## CN₂Ti₂V (space group I4mm)
SevenNet-l3i5 (machine-learned potential) results
formation enthalpy: -1.26 eV/atom

## Ba4TeS3 (space group Pm-3m)
DFT-PBEsol results
shear modulus (VRH average): 23.30 GPa
Hill-averaged Young's modulus: 58.83 GPa
maximum zone-centre phonon frequency ω_max of the modelled cell: 153.0 cm⁻¹
enthalpy of mixing ΔH_mix from the Fm3̄m end members BaS and BaTe: 74.66 meV atom⁻¹
polycrystalline Poisson's ratio ν (Hill average): 0.262
longitudinal sound speed in the polycrystalline material: 3.946 km/s

## AlNbNi₂ (space group Fm3̄m)
DFT-PBEsol results
compression modulus: 199 GPa

## HfN₂Ti (space group P4/mmm), periodic 1/1 multilayer
DFT-PBEsol results
remark: doubtful
electrical resistivity at 300 K: 19.2 μΩ cm